First-principles data

crystal; space group; functional; bulk modulus [GPa]
cubic Hf6InBi; Pm-3, #200; DFT (PBEsol); 114
monoclinic BeCdHgTe3; Cm, #8; DFT (r2SCAN); 45
tetragonal Ta4RhSi; I422, #97; MACE-MPA-0 (machine-learned potential); 259
Lu3PtAu2; P4/mmm; MACE-MPA-0 (machine-learned potential); 98
BiInCl6; R-3; hybrid DFT (HSE06); 20
orthorhombic ordered In0.8Ga0.2P0.8Sb0.2; Imm2, #44; MACE-MPA-0 (machine-learned potential); 60
La4PbAsTe2; P2/m; MACE-MPA-0 (machine-learned potential); 49
orthorhombic BaNi2Ga5; Immm, #71; SevenNet-l3i5 (machine-learned potential); 48